First-principles data

1. Cu(100) with adsorbed NO and no other surface species or termination layer, not dissociated, surface concentration 0.99E14 cm-2: r²SCAN+rVV10 shortest bond from adsorbate N to surface Cu 2.06 Å, largest change in N-O bond length on adsorption 0.083 Å